DFT results

compound; symmetry; case; method; remark; shortest F–F distance [angstrom]; minimum F–Ti nearest-neighbor distance [angstrom]; minimum F–Si nearest-neighbor distance [angstrom]; shortest Ti–Ti distance [angstrom]; minimum Ti–Si nearest-neighbor distance [angstrom]; shortest Si–Si distance [angstrom]
Si2 Ti1; Fddd; random substitution of silicon by fluorine, 11.9 per 100 lattice sites, or 18% of the Si sites; DFT (PBEsol); the lattice partly rebuilt itself on relaxing; 2.28; 1.89; 1.80; 2.78; 2.43; 2.28